{"formula": "TaSnS4", "sg": "C2/m", "case": "sheet, 1 layer", "xc": "r²SCAN+D3(BJ)", "remark": "doubtful: it includes the strain energy of another functional's geometry", "ΔHf [eV atom⁻¹]": -0.76}
{"formula": "AlN", "sg": "F-43m", "case": "Cr substituting for Al, 1 in 27", "xc": "N12", "substitutional energy [eV]": 3.58}
{"formula": "BiCu₂TlCl₆", "sg": "R3̄", "case": "Pb_Bi, on 1 of 4 sublattice sites", "xc": "r²SCAN", "highest spin moment of any atom [μB]": 0.120}
{"formula": "Ti3VC3", "sg": "Cmcm", "case": "(001) surface, 6.5 Å film", "xc": "HSE", "remark": "doubtful: it includes the strain energy of another functional's geometry", "surface energy [J/m^2]": 1.85}
{"formula": "Al₂Pt₄LaMg", "sg": "R3̄m", "case": "Ga_Al, on 1 of 8 sublattice sites", "xc": "r²SCAN", "density of electronic states g(E) within roughly 0.4 eV on either side of the Fermi level [states/eV per atom]": 0.354}
{"formula": "Ir", "sg": "P6₃/mmc", "case": "(0001) surface, film thickness 11.1 Å", "xc": "optPBE-vdW", "vacuum work function [eV]": 5.77, "expt.": "Ir (fcc, Fm-3m): work function 5.27 eV"}
{"formula": "TaPd2Cu", "sg": "P4/mmm", "case": "(110) surface, 8.0 Å film", "xc": "r²SCAN", "surface energy [J/m^2]": 2.08}
{"formula": "ordered In₀.₈₇₅Ga₀.₁₂₅P₀.₁₂₅As₀.₈₇₅", "sg": "P1", "case": "Ga_As⁰ (site 4 of 7), 32-site supercell", "xc": "HSE", "calculated ε(lowest unoccupied) − ε(highest occupied) [eV]": 0.000}
{"formula": "SnHf₄Se₉Te", "sg": "Cm", "xc": "HSE06+D3", "mean interlayer spacing ⟨d⟩ [Å]": 6.424}
{"formula": "GaNiCr₄S₈", "sg": "I4̄m2", "case": "V_S⁰ (next to 3 Cr and 1 Ga), 28-site supercell", "xc": "r²SCAN+rVV10", "net spin magnetisation per cell [μB]": 26, "highest spin moment of any atom [μB]": 2.951}
{"formula": "Pt₂Mg₄YSr", "sg": "Pm", "xc": "r²SCAN", "calculated band gap Eg [eV]": 0.00}
{"formula": "Y2Sc2CSb2", "sg": "I4/mmm", "xc": "LDA", "density of electronic states g(E) within roughly 0.4 eV on either side of the Fermi level [states/eV per atom]": 0.717}
{"formula": "BiSrO₃", "case": "(112̄0) slab, slab thickness of about 12 Å, indexed in the ordered cell, O atoms nearest the surface replaced with S", "xc": "GGA-PBEsol", "IP [eV]": 6.31}
{"formula": "SnMn₄O₈", "sg": "C2/m", "case": "V_O⁰ (site 1 of 3), 26-site supercell", "xc": "PBEsol+DMFT", "remark": "not the ground state", "largest paramagnetic-state d-shell local moment at long times [μB]": 4.055, "instantaneous d-shell moment (maximum over sites) [μB]": 4.146}
{"formula": "Pt₅Co₃", "sg": "P4/mmm", "xc": "HSE", "density of electronic states g(E) within roughly 0.4 eV on either side of the Fermi level [states/eV per atom]": 0.367, "spin polarisation in the vicinity of the Fermi level [%]": -21.13, "highest spin moment of any atom [μB]": 2.479}
{"formula": "Sb₂TaVO₈", "sg": "Cm", "xc": "PBEsol+U", "effective mass of electrons [m_e]": 2.08}